First-principles data

We ran r²SCAN on AgPbSeI (P3m1) and found that its V/N is 32.2 A^3/atom. When RbAc2CuTeSe3 (No. 63) (element: Cu) is calculated with PBEsol, harmonic, the Cu RMS thermal displacement per Cartesian direction at 298 K from PBEsol is 0.160 Å. When Hf(SO4)2·4H2O (No. 70) is calculated with HSE06, the calculated minimum direct energy gap is 6.68 eV. We ran DD-r2SCANH with spin-orbit coupling on elpasolite Cs2NaLaF6 (No. 225) and found that its minimum direct energy gap less the fundamental gap with the dielectric-dependent hybrid DD-r²SCANH is 0.23 eV. When ErMoC2 (Pnma) is calculated with isotropic Eliashberg theory in r2SCAN, the superconducting Tc within the isotropic approximation to Eliashberg theory is 3.0 K. We ran r²SCAN on CoIrB2 (No. 26) (remark: the magnetic order is undecided) and found that its maximum atomic magnetic moment μ_max is 0.24 μB, its Js is 0.00 T, its absolute spin polarisation at the Fermi level is 0.0 % and its magnetic energy difference ΔE = E_other − EFM (lowest-energy other order) is 0.0 meV per magnetic atom. When PtZnGe (No. 131) is calculated with linear response in r2SCAN, the e-ph coupling parameter λ from the r²SCAN meta-GGA is 0.86. We ran PBEsol, Reuss's bound at 300 K on MoCrC2 (P-6m2) and found that its PBEsol Reuss bulk modulus KR at 300 K is 351 GPa. When NaW3Se9 (No. 1) is calculated with r2SCAN+rVV10, the V/N is 23.9 A^3/atom. We ran HSE06 with spin-orbit coupling on SrBeBiH (No. 156) and found that its calculated band gap is 1.26 eV. When CsInTe2 (I-4m2) is calculated with r2SCAN+rVV10, the E_form is -0.88 eV atom⁻¹. We ran r²SCAN on LiNbTe2 (No. 11) and found that its V/N is 23.0 A^3/atom.